Computed values

Crystal; Space group; Theory; Formation energy [eV/atom]; observed
Ag₂Se (silver(I) selenide); Pnma, #62; r²SCAN; -0.12; Ag2Se (P212121): formation enthalpy -0.13 eV/atom (298 K)